Computed values

Task: estimate the BLYP result for MgTiPtIr (No. 216) (remark: doubtful: it includes the strain energy of another functional's geometry).
Answer: E_f -0.86 eV/atom

Task: estimate the PET-OMat-S (machine-learned potential) result for TaIrSi2 (No. 26).
Answer: E_f -0.29 eV/atom

Q: What does SCAN+rVV10 give for Ti4LiCu (Cmmm) (remark: doubtful: it includes the strain energy of another functional's geometry)?
A: The E_f is 0.01 eV/atom.

Task: estimate the HSE06 result for Ta2NiAl3 (R-3m).
Answer: E_f -0.53 eV/atom

Task: estimate the SevenNet-l3i5+D3(BJ) (machine-learned potential) result for Cd6ZnSe3Te4 (No. 160).
Answer: E_f -0.44 eV/atom

Q: What does LDA give for HfZr3Pt2 (P4mm)?
A: The E_f is -0.77 eV/atom.

Task: estimate the rVV10 result for Li2PbGeTeS2Se (No. 8) (remark: doubtful: it includes the strain energy of another functional's geometry).
Answer: E_f -0.75 eV/atom

Task: estimate the MACE-MPA-0 (machine-learned potential) result for Ga4PN2Sb (No. 115).
Answer: E_f -0.13 eV/atom

Task: estimate the HSE06 result for Pd5Au2Cu (No. 139).
Answer: E_f -0.13 eV/atom

Q: What does r²SCAN+SOC give for RuPt2AuAl2 (P-4m2)?
A: The E_f is -0.28 eV/atom.

Task: estimate the r²SCAN result for Ga3Al2N2As3 (No. 160).
Answer: E_f -0.28 eV/atom

Task: estimate the LDA result for In3SbSe2 (No. 139) (remark: doubtful: it includes the strain energy of another functional's geometry).
Answer: E_f -0.33 eV/atom

Task: estimate the SCAN result for Ag2WS4 (I-42m) (remark: doubtful: it includes the strain energy of another functional's geometry).
Answer: E_f -0.36 eV/atom

Task: estimate the LDA result for InLaTe2 (R3m) (remark: doubtful: it includes the strain energy of another functional's geometry).
Answer: E_f -0.91 eV/atom

Q: What does LDA give for SrMgBeN2 (No. 107)?
A: The E_f is -0.87 eV/atom.

Q: What does PBEsol+D3(BJ) give for LiNCO (No. 63) (remark: doubtful: it includes the strain energy of another functional's geometry)?
A: The E_f is -0.27 eV/atom.

Task: estimate the LDA result for Se2I (No. 12).
Answer: E_f -0.15 eV/atom

Q: What does GGA-PBEsol give for Zn5S2Se2Te (No. 119)?
A: The E_f is -0.65 eV/atom.

Q: What does HSE06 give for In4GeP2S (No. 121)?
A: The E_f is -0.31 eV/atom.

Task: estimate the GGA-PBEsol result for Ag4Br3Cl (No. 38).
Answer: E_f -0.36 eV/atom

Task: estimate the revTPSS result for RbAgS (P4/nmm).
Answer: E_f -0.58 eV/atom

Task: estimate the SevenNet-l3i5 (machine-learned potential) result for SrY2O4 (strontium yttrium oxide) (No. 62).
Answer: E_f -3.32 eV/atom

Q: What does HSE06 give for Ga2B2As3Sb (No. 160)?
A: The E_f is -0.04 eV/atom.

Task: estimate the WC result for RhNi2Al3 (No. 164) (remark: doubtful: it includes the strain energy of another functional's geometry).
Answer: E_f -0.78 eV/atom